Li-P co-doped wurtzite AlN with 16.7% Li and 16.7% P on the cation sites, fully relaxed, single Al$_{32}$Li$_{8}$P$_{8}$N$_{48}$ SQS, single domain
functional: r²SCAN+rVV10
remark: not checked against measurements
elastic constant C11: 303 GPa
elastic constant C12: 98 GPa
elastic constant C13: 89 GPa
elastic constant C33: 260 GPa
elastic constant C44: 96 GPa

CH$_{3}$CH$_{2}$CHC on the silicon-terminated (021) surface of C49-phase TiSi$_{2}$ (lattice parameters a < c < b)
functional: RPBE//rev-vdW-DF2
remark: the same calculation in rev-vdW-DF2 missed its lab check
formation energy (against CH4(g) and H2(g)): 4.34 eV